DFT results

Co3NaSe6 (space group Cm) by r²SCAN => net magnetic moment μ 0.00 μB per atom
La<sub>3</sub>W<sub>2</sub>N<sub>6</sub> (space group #139) by r²SCAN => net magnetic moment μ 0.00 μB per atom
SrNiF<sub>4</sub> (space group #36) by r2SCAN+U => net magnetic moment μ 0.00 μB per atom
K<sub>2</sub>PbO<sub>3</sub> (space group #12) by r²SCAN => net magnetic moment μ 0.00 μB per atom
CsTaB<sub>2</sub>O<sub>6</sub> (space group #38) by GGA-PBEsol => net magnetic moment μ 0.00 μB per atom
Mo<sub>2</sub>MnRu<sub>4</sub>Sn (space group #123) by r²SCAN => net magnetic moment μ 0.64 μB per atom
NbFe<sub>6</sub>Au<sub>2</sub>Ge<sub>4</sub> (space group #191) by r²SCAN => net magnetic moment μ 0.00 μB per atom
W<sub>3</sub>CoB<sub>4</sub> (space group #25) by r²SCAN => net magnetic moment μ 0.00 μB per atom